First-principles data

| compound | system | theory | remark | result |
|---|---|---|---|---|
| hydroxylated α-cristobalite SiO2(101) (single silanols, 4.9 OH/nm²) | Zr atom (in a molecule with no bond to the surface; bonded to 3 N and 5 C) of intact adsorbed ZrCp(NMe2)3, adsorbed at a surface density of 0.61 × 10¹⁴ per cm² | PBEsol ΔSCF on r²SCAN+rVV10 geometries | its lab check passed, but had no case like this; its calibration, in a metal, may not carry over; at best metastable, as a reacted form is lower; less sure for a transition metal in a compound | core-level Zr 3d5/2 binding energy (from the vacuum level of the adsorbate-free surface, calibrated to one measured line) 185.90 eV |
| bare m-HfO2(-111) surface | Zr atom (bonded to 3 N and 5 C, and to 2 O of the surface) of intact adsorbed ZrCp(NMe2)3, adsorbed at a surface density of 0.76 × 10¹⁴ per cm² | HSE06 ΔSCF on r²SCAN+rVV10 geometries | its lab check passed, but had no case like this; its calibration, in a metal, may not carry over; less sure for a transition metal in a compound | core-level Zr 3d5/2 binding energy (from the vacuum level of the adsorbate-free surface, calibrated to one measured line) 186.17 eV |
| hydroxylated m-ZrO2(-111) slab with 4.5 bridge-bonded OH per nm² of surface | surface Zr atom (bonded to 8 O; 1.9 Å below the adsorbate-free surface's top heavy atom) beside intact adsorbed SiMe3(OEt), adsorbed at a surface density of 0.75 × 10¹⁴ per cm² | HSE06 ΔSCF on r²SCAN+rVV10 geometries | its lab check passed, but had no case like this; its calibration, in a metal, may not carry over; a bond of the surface opens; less sure for a transition metal in a compound | core-level Zr 3d5/2 binding energy (from the vacuum level of the adsorbate-free surface, calibrated to one measured line) 186.28 eV |
| hydroxyl-terminated α-Al2O3(0001) at a bridging OH coverage of 15.3 nm⁻² | Zr atom (in C7H11NZr; bonded to N and 5 C, and to 3 O of the surface) of the adsorbed product of the step O-H* + O-Zr(C5H5)(NMe2)2* → (O)2Zr(C5H5)(NMe2)* + HNMe2 (earlier: ZrCp(NMe2)3 binds at O-H and loses NMe2 as HNMe2), adsorbed at a surface density of 0.73 × 10¹⁴ per cm² | r²SCAN ΔSCF on r²SCAN+rVV10 geometries | its lab check passed, but had no case like this; its calibration, in a metal, may not carry over; the product may have lower forms; less sure for a transition metal in a compound | core-level Zr 3d5/2 binding energy (from the vacuum level of the adsorbate-free surface, calibrated to one measured line) 185.49 eV |
| adsorbate-free Cu(111) | Zr atom (bonded to 4 N, and to Cu of the surface) of intact adsorbed Zr(NEtMe)4, adsorbed at a surface density of 0.67 × 10¹⁴ per cm² | PBEsol ΔSCF on r²SCAN+rVV10 geometries | its lab check passed, but had no case like this; its calibration, in a metal, may not carry over; less sure for a transition metal in a compound | core-level Zr 3d5/2 binding energy (from the Fermi level, calibrated to one measured line) 180.21 eV |